First-principles data

- hydroxylated wurtzite ZnO(0001), with 5.6 bridging OH per nm², surface Zn atom (bonded to 3 O, and to O of the adsorbate; 1.2 Å below the adsorbate-free surface's top heavy atom) beside the adsorbed product of the step O-ZnEt* + H2O → O-Zn(OH)* + C2H6 (earlier: ZnEt2 binds at O-H and loses Et as C2H6), coverage 0.92 per nm²: r²SCAN ΔSCF on r²SCAN+rVV10 geometries (remark: its lab check passed, but had no case like this; the slab has an unscreened polarization field; the slab's own field lowers the top's lines by roughly 0.2 eV against the substrate's; its calibration, in a metal, may not carry over; the product may have lower forms) core-level Zn 2p3/2 binding energy (from the vacuum level of the adsorbate-free surface, calibrated to one measured line) 1024.22 eV
- pristine surface of amorphous InGaZnO4, surface Zn atom (bonded to 3 O, and to N of the adsorbate; 1.6 Å below the adsorbate-free surface's top heavy atom) beside intact adsorbed pyridine, adsorption density 0.86 nm⁻²: PBEsol ΔSCF on r²SCAN+rVV10 geometries (remark: its lab check passed, but had no case like this; one small patch, and a learned potential made the glass; its calibration, in a metal, may not carry over) core-level Zn 2p3/2 binding energy (from the vacuum level of the adsorbate-free surface, calibrated to one measured line) 1027.22 eV